Simulation summary

crystal & symmetry & case & method & remark & result \\
\hline
Ru & P63/mmc, #194 & [-12-10] step (for a miscut toward (0001)) on the (10-11) surface, one-layer step derived from non-reconstructed vicinal (10-12), 6.0 Å terraces capped by a narrowly spaced plane pair, second most energetically favorable edge termination at the PBEsol level, its lowest-coordination site being Ru with 7 nearest neighbors & RPBE on rescaled PBEsol geometries & the same calculation in r2SCAN+rVV10 missed its lab check; depends on the convention for the terraces' area, here their perpendicular projection & energy to form one repeat length of step edge 388 meV; ledge energy per unit length 142.4 meV/Å \\
Ir & Fm-3m & open step along [11-2] on the (111) surface, unreconstructed, one layer high, from the vicinal (243) surface with terraces 8.1 Å wide & RPBE on rescaled PBEsol geometries & the same calculation in r2SCAN+rVV10 missed its lab check & energy to form one repeat length of step edge 1149 meV; ledge energy per unit length 241.4 meV/Å \\
Rh & Fm-3m, #225 & B step edge (close-packed, triangular microfacet) on the (111) face, no reconstruction, monolayer-high, from the (221) vicinal surface with 7.7 Å wide terraces & PBEsol & the same calculation in r2SCAN+rVV10 missed its lab check & energy to form one repeat length of step edge 517 meV; ledge energy per unit length 193.6 meV/Å \\
RuAl & Pm-3m, #221 & ledge along [001] on the (110)-oriented surface, stepped (430) surface, 14.7 Å terraces separated by unreconstructed monolayer-high steps, edge termination favored by PBEsol at the middle of the chemical potential range, least coordinated site Al with 8 neighbors, 0.5 Al atoms per period above the bulk-plus-terrace count & LDA on rescaled PBEsol geometries & the same calculation in r2SCAN+rVV10 missed its lab check; the unreconstructed terrace may be unstable against steps & E_step per period (μ halfway between the pure-element limits) -361 meV; step formation energy β per unit length (chemical potentials halfway between the elemental limits) -121.9 meV/Å; E_step per period (Ru-rich, μ_Ru = μ of pure Ru) -47 meV; E_step per period (Al-rich, μ_Al = μ of pure Al) -675 meV \\
CoSi2 & - & B step (close-packed, with a triangular microfacet) on the (111) surface, fluorite structure, unreconstructed, terrace ending in a whole Si-Co-Si layer, one layer high, from the vicinal (331) surface with terraces 7.6 Å wide, third lowest-energy edge termination in PBEsol at midway chemical potentials, whose least coordinated atom is Co with 4 neighbours, with 1 fewer Si atom per period than the crystal and its terraces would have & r2SCAN+rVV10 on rescaled PBEsol geometries & this method missed its lab check; run without spin, though a magnetic state lies lower & E_step per period (μ halfway between the pure-element limits) 1645 meV; step formation energy β per unit length (chemical potentials halfway between the elemental limits) 438.4 meV/Å; E_step per period (Co-rich, μ_Co = μ of pure Co) 1321 meV; E_step per period (Si-rich, μ_Si = μ of pure Si) 1969 meV \\
NiAl & Pm-3m, #221 & step (edge ∥ [010]) on the (100) surface (Al termination), unreconstructed single-layer step, vicinal (301) surface, terrace width 8.6 Å, second most stable edge termination in PBEsol at mid-range chemical potentials, lowest-coordinated atom Al (CN 6), 0.5 excess Al atoms per period relative to bulk and terraces & PBEsol & the same calculation in r2SCAN+rVV10 missed its lab check; may include a rearrangement that the flat terrace's cell can't make & E_step per period (μ halfway between the pure-element limits) 603 meV; step formation energy β per unit length (chemical potentials halfway between the elemental limits) 210.5 meV/Å; E_step per period (Ni-rich, μ_Ni = μ of pure Ni) 942 meV; E_step per period (Al-rich, μ_Al = μ of pure Al) 263 meV \\
Mo & Im-3m & step along [0-11] (that of faces tilted towards (100)) on the (211) surface, unreconstructed, one layer high, from the vicinal (411) surface with terraces 4.5 Å wide & PBEsol & the same calculation in r2SCAN+rVV10 missed its lab check; depends on the convention for the terraces' area, here their perpendicular projection & energy to form one repeat length of step edge 409 meV; ledge energy per unit length 92.6 meV/Å \\
TiN & Fm-3m, #225 & ledge along [010] on the (100)-oriented surface, no reconstruction, monolayer-high, from the (301) vicinal surface with 6.3 Å wide terraces & RPBE on rescaled PBEsol geometries & the same calculation in r2SCAN+rVV10 missed its lab check & energy to form one repeat length of step edge 871 meV; ledge energy per unit length 203.5 meV/Å \\
WSi2 & - & step along [1-10] on the (110) surface, C11b structure, unreconstructed, one layer high, from the vicinal (1 1 -1) surface with terraces 7.8 Å wide, lowest-energy edge termination in PBEsol at midway chemical potentials, whose least coordinated atom is Si with 5 neighbours, with 1 more Si atom per period than the crystal and its terraces would have & LDA on rescaled PBEsol geometries & the same calculation in r2SCAN+rVV10 missed its lab check; not converged with the slab's thickness or the k-mesh; the unreconstructed terrace may be unstable against steps & E_step per period (μ halfway between the pure-element limits) -120 meV; step formation energy β per unit length (chemical potentials halfway between the elemental limits) -26.6 meV/Å; E_step per period (W-rich, μ_W = μ of pure W) 204 meV; E_step per period (Si-rich, μ_Si = μ of pure Si) -444 meV \\
Cu & Fm-3m, #225 & ledge along [1-12] on the (110)-oriented surface, no reconstruction, monolayer-high, from the (5 3 -1) vicinal surface with 4.1 Å wide terraces & r2SCAN+rVV10 on rescaled PBEsol geometries & this method missed its lab check & energy to form one repeat length of step edge 186 meV; ledge energy per unit length 42.6 meV/Å \\
Ta & Im-3m, #229 & ledge along [001] on the (110)-oriented surface, no reconstruction, monolayer-high, from the (750) vicinal surface with 13.9 Å wide terraces & r2SCAN+rVV10 on rescaled PBEsol geometries & this method missed its lab check & energy to form one repeat length of step edge 453 meV; ledge energy per unit length 137.3 meV/Å \\